According to DFT (PBEsol), neutral Ti on the Ga site (Ti_Ga) in GaPdRhTi [I-4m2] (32-atom cell, from the pure elements) has a formation energy of 0.80 eV. According to r2SCAN meta-GGA, the (0001) facet of NiPd3 [P6_3/mmc] (6.6 Å film) has a theoretical E_g of 0.00 eV. At the optB88-vdW level, PtIrBaO6 [P312] shows a density of states within about 0.2 eV of the Fermi energy of 0.562 states/eV per atom, a spin polarization near the Fermi level of -6.08 % and a largest local magnetic moment (spin contribution) of 0.991 μ_B. At the PET-OMat-S (machine-learned potential) level, Ca2CrNbO6 [P21/c] (remark: not the ground state) shows a min. optical phonon freq. at Γ (imag. as negative) of 108.8 cm⁻¹. At the DFT (PBEsol) level, a (010) film of AlAg2Mn2S6 (about 10 Å thick (on the ordered crystal's own axes), with Se for the outermost S) shows a magnetization M of 0.45 μ_B/atom. At the MACE-MPA-0 (machine-learned potential) level, a neutral O interstitial defect (O_i) in RuY6I10 [P-1] (34-atom cell, from the pure elements) shows a formation energy of -4.27 eV. At the DFT (PBEsol) level, the (100) facet of Ir2USi2 [P4/nmm] (8.1 Å film) (remark: not the ground state) shows a magnetization M of 0.32 μ_B/atom. At the vdW-DF-C09 level, CoAg3Cu2 [C2/m] shows a density of states within about 0.2 eV of the Fermi energy of 0.812 states/eV per atom, a spin polarization near the Fermi level of -65.50 % and a largest local magnetic moment (spin contribution) of 1.566 μ_B.